Calculated properties

| crystal | space group | case | method | result |
|---|---|---|---|---|
| Rh9WSc2 | P4/mmm, #123 | Ta_Sc defect, 1 in 8 | HSE | substitution energy E_sub -0.32 eV |
| RhLaSi | P213, #198 | Ge_Si defect, 1 in 8 | GGA-PBEsol | substitution energy E_sub 0.29 eV |
| U4O8BrCl3 | - | sheet | GGA-PBEsol | maximum local spin moment 0.856 μB; mixing enthalpy ΔH_mix with respect to UO2Br and UO2Cl in the same 2D structure 0.074 meV per atom |
| MgBeSnPbAs4 | I-4 | - | r²SCAN | ρ 5.369 g/cm3; avg. NN distance r_NN 2.427 Å; lattice constant a 5.828 Å; unit-cell parameter c 12.00 Å; mean Sn–neighbor distance (4 nearest neighbors) 2.645 Å; mean Pb–neighbor distance (4 nearest neighbors) 2.708 Å |
| TcLaNa2N4 | C2, #5 | - | GGA-PBEsol | median photon energy of the optical transitions 4.197 eV |
| InAl5As2Sb4 | P3m1 | Si substituting for Al (site 3 of 5), 1 in 20 | r²SCAN | lattice constant a 4.308 Å; unit-cell parameter c 20.98 Å; avg. dopant–NN distance (4 neighbors) 2.527 Å; relative variation of the volume per atom 0.062 % |
| tetragonal HfSrO3 | I4/mcm, #140 | Ta_Sr defect, 1 in 8 | r²SCAN | net μ_spin per cell 3.001 μB; maximum local spin moment 1.850 μB |
| Cu2LuSi2 | I4/mmm, #139 | (100) surface plane, 7.7 Å film | PBEsol+D3 | vacuum work function 4.35 eV |
| TaBa2S2Se2 | I4/mmm, #139 | (100) surface plane, 4.8 Å film | GGA-PBEsol | vacuum work function 2.97 eV |
| Ga2SrO4 | I-42d, #122 | V_Sr^{0} defect, 28-atom cell, from the pure elements | r²SCAN+D3(BJ) | E_f 9.88 eV |
| VSe2 | - | Cl_Se defect in a sheet, 1 in 24 | GGA-PBEsol | vacuum work function 5.40 eV |
| ZnLiNaTe2 | P3m1, #156 | (11-20) surface plane, 11.0 Å film | HSE | electron affinity χ 2.93 eV |